{"formula": "amorphous In79Zn11Zr10 oxide", "xc": "r²SCAN+rVV10", "remark": "a learned potential made the glass", "mass density (ρ) [g cm⁻³]": 6.567, "Young's modulus (Y) [GPa]": 110, "⟨CN_cation⟩": 5.54, "average bond length [Å]": 2.141, "energy of formation ΔE_f [eV per atom]": -1.96}
{"formula": "Si22.3Sr21.4O37.2N19.2 glass", "xc": "a learned potential", "mass density (ρ) [g cm⁻³]": 3.715, "number density [atoms/nm³]": 66.53, "⟨CN_cation⟩": 5.368}
{"formula": "amorphous Ge24Sn11Se38Te27", "xc": "r²SCAN", "remark": "a learned potential made the glass", "zero-frequency dielectric constant": 22.9}
{"formula": "amorphous Sn50In36Zn14 oxide", "xc": "r²SCAN with HSE06's shift", "remark": "a learned potential made the glass", "real part of the refractive index at 633 nm": 2.109}
{"formula": "Y-doped SiO2 glass (16 cation % Y)", "xc": "r²SCAN+rVV10", "remark": "a learned potential made the glass", "mass density (ρ) [g cm⁻³]": 2.766, "Young's modulus (Y) [GPa]": 73.8, "⟨CN_cation⟩": 4.32, "average bond length [Å]": 1.771, "energy of formation ΔE_f [eV per atom]": -3.10}
{"formula": "(Hf0.71Si0.16Zr0.13)O2 glass", "xc": "r²SCAN+rVV10", "remark": "a learned potential made the glass", "mass density (ρ) [g cm⁻³]": 7.645, "Young's modulus (Y) [GPa]": 120, "⟨CN_cation⟩": 5.91, "average bond length [Å]": 2.054, "energy of formation ΔE_f [eV per atom]": -3.57}
{"formula": "germanium-arsenic-tellurium-sulfur glass (14 at.% Ge, 23 at.% As, 23 at.% Te and 40 at.% S)", "xc": "r²SCAN+rVV10", "remark": "a learned potential made the glass", "mass density (ρ) [g cm⁻³]": 3.928, "Young's modulus (Y) [GPa]": 18.6, "average atomic coordination": 2.53, "average bond length [Å]": 2.398, "energy of formation ΔE_f [eV per atom]": -0.0913}
{"formula": "amorphous Si87N7C6 at 2.336 g/cm³", "xc": "r²SCAN with HSE06's shift", "remark": "a learned potential made the glass; this method failed a lab check: refractive index", "real part of the refractive index at 633 nm": 4.000}
{"formula": "IGTO glass (Sn:Ga:In = 40:38:22)", "xc": "r²SCAN with HSE06's shift", "remark": "a learned potential made the glass", "real part of the refractive index at 633 nm": 2.025}
{"formula": "ITO glass (In:Sn = 93:7)", "xc": "r²SCAN", "remark": "a learned potential made the glass", "zero-frequency dielectric constant": 15.9}
{"formula": "Sn-Ga-W-O glass (cation ratio Sn:Ga:W = 52:31:17)", "xc": "r²SCAN", "remark": "a learned potential made the glass", "zero-frequency dielectric constant": 13.5}
{"formula": "In-Ga-Zn-Sn-O glass (cation ratio In:Ga:Zn:Sn = 46:24:20:10)", "xc": "r²SCAN", "remark": "a learned potential made the glass", "zero-frequency dielectric constant": 14.1}
{"formula": "ITZO glass (Zn:Sn:In = 51:25:24)", "xc": "r²SCAN+rVV10", "remark": "a learned potential made the glass", "mass density (ρ) [g cm⁻³]": 6.230, "Young's modulus (Y) [GPa]": 106, "⟨CN_cation⟩": 4.97, "average bond length [Å]": 2.058, "energy of formation ΔE_f [eV per atom]": -1.67}
{"formula": "amorphous Hf70La30 oxynitride with 31% N", "xc": "r²SCAN+rVV10", "remark": "a learned potential made the glass", "mass density (ρ) [g cm⁻³]": 8.522, "Young's modulus (Y) [GPa]": 122, "⟨CN_cation⟩": 6.03, "average bond length [Å]": 2.251, "energy of formation ΔE_f [eV per atom]": -3.07}
{"formula": "Hf-Ta-Lu-O glass (cation ratio Hf:Ta:Lu = 43:30:27)", "xc": "r²SCAN+rVV10", "remark": "a learned potential made the glass", "mass density (ρ) [g cm⁻³]": 8.991, "Young's modulus (Y) [GPa]": 128, "⟨CN_cation⟩": 6.21, "average bond length [Å]": 2.112, "energy of formation ΔE_f [eV per atom]": -3.53}
{"formula": "amorphous Ti47Hf30Zr23 oxide", "xc": "r²SCAN with HSE06's shift", "remark": "a learned potential made the glass", "calculated Tauc optical gap [eV]": 4.26, "real part of the refractive index at 633 nm": 2.272}
{"formula": "amorphous In86Hf14 oxide", "xc": "r²SCAN with HSE06's shift", "remark": "a learned potential made the glass", "real part of the refractive index at 633 nm": 2.128}
{"formula": "Al-Zr-La-Ti-O glass (cation ratio Al:Zr:La:Ti = 56:17:16:11)", "xc": "r²SCAN", "remark": "a learned potential made the glass", "zero-frequency dielectric constant": 15.4}
{"formula": "amorphous Sn71Zn15In14 oxide", "xc": "r²SCAN", "remark": "a learned potential made the glass", "zero-frequency dielectric constant": 14.0}
{"formula": "Ta-Ti-O glass (cation ratio Ta:Ti = 57:43)", "xc": "r²SCAN+rVV10", "remark": "a learned potential made the glass", "mass density (ρ) [g cm⁻³]": 6.308, "Young's modulus (Y) [GPa]": 95.9, "⟨CN_cation⟩": 5.62, "average bond length [Å]": 1.942, "energy of formation ΔE_f [eV per atom]": -3.12}
{"formula": "Hf-Al-Ti-O glass (cation ratio Hf:Al:Ti = 59:30:11)", "xc": "r²SCAN with HSE06's shift", "remark": "a learned potential made the glass", "calculated Tauc optical gap [eV]": 4.27, "real part of the refractive index at 633 nm": 2.002}
{"formula": "amorphous Si58Ca28Zr14 oxynitride with 7% N", "xc": "r²SCAN+rVV10", "remark": "a learned potential made the glass", "mass density (ρ) [g cm⁻³]": 3.115, "Young's modulus (Y) [GPa]": 80.9, "⟨CN_cation⟩": 4.90, "average bond length [Å]": 1.995, "energy of formation ΔE_f [eV per atom]": -3.05}
{"formula": "germanium-antimony-selenium glass (8 at.% Ge, 35 at.% Sb and 57 at.% Se)", "xc": "r²SCAN", "remark": "a learned potential made the glass", "zero-frequency dielectric constant": 21.1}
{"formula": "Hf37.8O35.5N26.7 glass", "xc": "r²SCAN+rVV10", "remark": "a learned potential made the glass", "mass density (ρ) [g cm⁻³]": 10.02, "Young's modulus (Y) [GPa]": 160, "⟨CN_cation⟩": 5.94, "average bond length [Å]": 2.132, "energy of formation ΔE_f [eV per atom]": -2.83}